FrICl₂ [R3̄m]
functional: HSE06
calculated bandgap: 3.5 eV